Compound, Space group, System, Functional, Remark, CBM depth below vacuum [eV]
CsInVCl6, P312, "(11-20) surface, 13.0 Å film", r²SCAN+rVV10, not the ground state, 3.71
orthorhombic BaMg2S3(010), "Immm, no. 71", 5.2 Å thick, WC, -, 2.30
triclinic InGa3PSb3(010), "P1, no. 1", 10.7 Å thick, r²SCAN+SOC, -, 4.05
NaLiZnSe2, C2/m, "(001) surface, 7.9 Å film", r²SCAN+D3(BJ)-ATM, -, 2.28